Simulation summary

aqueous-phase peroxyacetic acid oxidation of the Ge-H bond in a GeH2(SiH3)-H cluster representing SiGe, concerted oxidation with 3 additional explicit waters, etchant concentration 1 mol L⁻¹
functional: ωB97M-V/SMD//B3LYP-D4
remark: this method missed its lab check
electronic energy of the reactant complex relative to the isolated reactants: -27.6 kJ/mol
product complex (PC) electronic energy relative to infinitely separated reactants: -397.9 kJ/mol

F⁻-mediated splitting of SiH3-SnH3 (SiGeSn model cluster) at its Si–Sn bond under aqueous conditions, microsolvated by 3 extra waters, 1 mol/L etchant, associative route
functional: ωB97M-V/SMD//B3LYP-D4
remark: this method missed its lab check
electronic energy of the reactant complex relative to the isolated reactants: -20.3 kJ/mol
electronic energy of TS1 (Si–F bond formation) relative to the isolated reactants: -4.5 kJ/mol
electronic energy change from the separated reactants to the first intermediate (adduct): -23.5 kJ/mol
electronic energy ΔE of intermediate 2 (after bond scission, with a new group bound to the centre) referenced to the free reactants: -30.3 kJ/mol
electronic energy of the third intermediate relative to the separated reactants (with the bond broken and a new group on the center): -39.5 kJ/mol
electronic energy of TS4 (H transfer) relative to the separated reactants: 12.9 kJ/mol

the aqueous cleavage of the Si-O bond of Si(CH3)3-OSi(OH)3 (a cluster model of a silylated oxide or low-k film) by H2SO4, 3 further explicit waters, etchant at 1 mol/L, its parts already together, direct path with no adduct
functional: ωB97M-V/SMD//B3LYP-D4
remark: this method missed its lab check
electronic energy of the reactant complex relative to the isolated reactants: -55.8 kJ/mol
electronic energy of the transition state relative to the separated reactants (Si-O forms, Si-O breaks and 2 H transfers): 27.2 kJ/mol
product complex (PC) electronic energy relative to infinitely separated reactants: -44.1 kJ/mol

HF-mediated Ge–F bond scission of [GeF4-F]⁻ by water in aqueous medium, microsolvated by 3 extra waters, 1 mol/L etchant, associative route
functional: ωB97M-V/SMD//B3LYP-D4
remark: this method missed its lab check
electronic energy of the reactant complex relative to the isolated reactants: -33.9 kJ/mol
electronic energy of TS1 (Ge–O bond formation) relative to the isolated reactants: -24.0 kJ/mol
relative electronic energy of the adduct intermediate (separated reactants set to zero): -85.2 kJ/mol
electronic energy of transition state 2, where the germanium–fluorine bond breaks and 4 hydrogen transfers occur, relative to infinitely separated reactants: -12.7 kJ/mol
product complex (PC) electronic energy relative to infinitely separated reactants: -29.7 kJ/mol

H3O⁺-mediated Si–O bond hydrolysis in Si(OSiH3)2(OCH3)–OSiH3 (SiO2 cluster model) in aqueous solution, microsolvated by 3 extra waters, 1 mol/L etchant, associative route
functional: ωB97M-V/SMD//B3LYP-D4
remark: this method missed its lab check; probably too high, as the hydronium must stay beside the bond
electronic energy of the reactant complex relative to the isolated reactants: -38.1 kJ/mol
ΔE_elec of TS1 (Si–O formation, 2 H transfers) vs. separated reactants: 20.7 kJ/mol
electronic energy change from the separated reactants to the first intermediate (adduct): 14.7 kJ/mol
E_el(INT2, adduct) − E_el(separated reactants): 14.4 kJ/mol
electronic energy of TS2 (Si-O bond cleavage) relative to the separated reactants: 17.1 kJ/mol
product complex (PC) electronic energy relative to infinitely separated reactants: -22.4 kJ/mol

Ga-O bond-breaking step in the aqueous H3PO4 etching of In, Ga, Zn or Sn oxide (e.g. IGZO or ITO, modeled by the Ga(OH)2(H2O)-OSn(OH)3 cluster), 3 additional explicit water molecules, 1 M etchant, pathway in which the metal first binds the incoming group
functional: ωB97M-V/SMD//B3LYP-D4
remark: this method missed its lab check; includes the metal's uptake of water; the metal may hold too few waters; forms with a further bridge, which can be much lower, were left out
electronic energy of the reactant complex relative to the isolated reactants: -156.2 kJ/mol
electronic energy of the first transition structure (Ga–O formation accompanied by H transfer) measured from the reactants at infinite separation: -154.9 kJ/mol
electronic energy change from separated reactants to the intermediate in which the metal has gained a ligand other than water and the bond is still intact: -191.4 kJ/mol
product complex (PC) electronic energy relative to infinitely separated reactants: -147.8 kJ/mol

aqueous cleavage of the Sn-O bond of Sn(CH3)(OH)2-OSn(OH)2CH3 (a cluster model of a tin-oxo resist) by H2O2 (keeping its O-O bond), 3 additional explicit water molecules, 1 M etchant, pathway in which the metal first binds the incoming group
functional: ωB97M-V/SMD//B3LYP-D4
remark: this method missed its lab check; includes the metal's uptake of water; the metal may hold too few waters; forms with a further bridge, which can be much lower, were left out
electronic energy of the reactant complex relative to the isolated reactants: -80.2 kJ/mol
ΔE_elec of TS1 (Sn–O formation, 2 H transfers) vs. separated reactants: -50.3 kJ/mol
electronic energy ΔE of intermediate 1 (bond unbroken, new ligand other than H₂O on the metal centre) with respect to the free reactants: -85.6 kJ/mol
electronic energy change from the isolated reactants to transition state 2 (2 transfers of hydrogen): -41.3 kJ/mol
E_el(INT2) − E_el(separated reactants) with the bond intact and a new non-H2O ligand on the metal: -70.3 kJ/mol
electronic energy of the third transition state (Sn–O bond breaking) with respect to the separated reactants: -49.1 kJ/mol

silicon oxidation by aqueous H2O2 in the cluster approximation (Si-Si bond of SiH2(OH)-SiH3), microsolvated by 3 additional H2O, c(etchant) = 1 mol/L, oxidation in multiple steps
functional: ωB97M-V/SMD//B3LYP-D4
remark: this method missed its lab check
electronic energy of the reactant complex relative to the isolated reactants: -31.8 kJ/mol
ΔE_elec of TS1 (Si–O formation, 2 H transfers) vs. separated reactants: 26.7 kJ/mol
electronic energy change from the separated reactants to the first intermediate (adduct): 19.0 kJ/mol
electronic energy change from the isolated reactants to transition state 2 (2 transfers of hydrogen): 26.4 kJ/mol
E_el(INT2, adduct) − E_el(separated reactants): -15.1 kJ/mol
electronic energy of the third transition state relative to the separated reactants (Si-O forms, Si-Si breaks, O-O breaks and H transfer): 38.5 kJ/mol